Simulation summary

Within DFT (PBEsol), the Sn_Ca⁰ defect (site 2 of 2) in Ca3LaSn12 intermetallic in P4/mmm, no. 123 (supercell size: 32 atoms, reference: pure elements) (remark: doubtful) is found to have a ΔEf of 2.14 eV.
The Ru_Co defect in CsCl-type AlCo (1 out of 16) was studied in r2SCAN meta-GGA, where its average DOS within approximately ±0.4 eV of the Fermi level equals 0.366 states/eV per atom.
NiSe4S2F2 in Cm, no. 8 was studied in BEEF-vdW (remark: doubtful: it includes the strain energy of another functional's geometry), where its formation energy equals -0.49 eV per atom.
Within AM05, Lu substituting for Nb in NbTe4 in C2/c (1 in 6) (remark: doubtful: it includes the strain energy of another functional's geometry) is found to have a ΔE_sub of -1.41 eV.
Within BEEF-vdW, spinel VMg2O4 (remark: doubtful: it includes the strain energy of another functional's geometry) is found to have a formation energy of -2.63 eV per atom.
The Va_La⁰ defect in RuLaNAs in P4/nmm, no. 129 (supercell size: 32 atoms, reference: pure elements) was studied in PET-OMAD-S (machine-learned potential), where its ΔEf equals 4.30 eV.
strontium calcium bismuth oxide (Sr4CaBi2O2) in P4/mmm, no. 123 was studied in DFT (PBEsol), where its bulk modulus equals 47 GPa.
A (110) film of TiV2Mo (about 9 Å thick, with Ta for the outermost Ti) was studied in HSE06 hybrid DFT, where its average DOS within approximately ±0.2 eV of the Fermi level equals 0.911 states/eV per atom.
lanthanum nickel phosphide (La2Ni4P3) in I-4m2, no. 119 was studied in DFT (PBEsol), where its average DOS within approximately ±0.2 eV of the Fermi level equals 0.296 states/eV per atom, its isotropic shear modulus μ (Hill approximation) equals 68.79 GPa, its Young's modulus E in the Hill approximation equals 177.8 GPa, its second-order elastic constant C11 equals 242.9 GPa, its second-order elastic constant C12 equals 86.06 GPa and its second-order elastic constant C13 equals 95.22 GPa.
The Ag_Mg defect in magnesium copper phosphide (Mg2Cu3P) in P63/mmc, no. 194 (1 out of 12) was studied in r2SCAN meta-GGA, where its ΔE_sub equals 0.40 eV.
The O_i⁰ defect in lithium palladium hydride (LiPdH) in P4/mmm, no. 123 (48 atoms/cell) was studied in DFT-LDA, where its average DOS within approximately ±0.4 eV of the Fermi level equals 0.144 states/eV per atom.
Ni6Fe4CoPt intermetallic in P1, no. 1 was studied in EAM (force field), where its bulk modulus equals 166 GPa.